Calculated properties

| Compound | Symmetry | Functional | Remark | Result | measured |
|---|---|---|---|---|---|
| triclinic AgCu3O2P | No. 1 | r2SCAN+rVV10 | - | calculated density 6.52 g/cm3; energy above the convex hull of competing phases 74 meV per atom; crystal binding energy relative to isolated atoms 4.35 eV/atom; total density of states (TDOS) at EF 0.17 per eV per atom | - |
| NiAs-type iron monoantimonide | - | r²SCAN | - | E_form 0.09 eV/atom | formation enthalpy -10 kJ/mol (298 K) |
| trigonal MnO5PbZr | No. 143 | r2SCAN+U+rVV10 | the magnetic order is undecided | magnetic moment 0.38 μB per atom | - |
| Mo7B2 | Pmmm | r²SCAN | - | magnetic moment 0.00 μB per atom | - |
| Sr2YGaO5 | Cc | r2SCAN+U | - | calculated density 5.57 g/cm3 | - |
| K3Mn4Ta3O17 | P3m1 | r²SCAN | - | magnetic moment 0.00 μB per atom | - |
| Tl2NiGeO5 | P1 | r2SCAN+U | - | theoretical smallest valence-to-conduction band separation at the same k-point 0.60 eV | - |
| orthorhombic Mn4P4Rb2Sr | No. 38 | r2SCAN+rVV10 | - | volume 22.6 Å³ per atom | - |